Ni$_{3}$Co$_{3}$FeMn (space group P-4m2, tetragonal) (-1% biaxial strain in the (001) plane) was studied in r²SCAN, where its volume per atom equals 11.1 Å³/atom.
Fe$_{2}$RuBiO$_{6}$ (space group R3, rhombohedral) (at 2.5 GPa) was studied in GGA-PBEsol (remark: not the ground state), where its a-axis length equals 5.219 angstrom, its c lattice constant equals 13.66 angstrom, its density equals 8.001 g/cm³, its mean nearest-neighbor separation equals 1.976 angstrom, its shortest bond length from O to its first coordination sphere equals 1.904 angstrom and its distance from oxygen to the furthest atom in its first coordination sphere equals 2.269 angstrom.
Within r²SCAN, V$_{2}$NbTiN$_{4}$ (space group P3m1, trigonal) is found to have a calculated electronic band gap of 0.00 eV.
AuPb4 (space group Ccce) was studied in MACE-MPA-0 (machine-learned potential) (remark: without LO-TO splitting), where its maximum zone-center phonon frequency (no LO-TO splitting) equals 95 1/cm.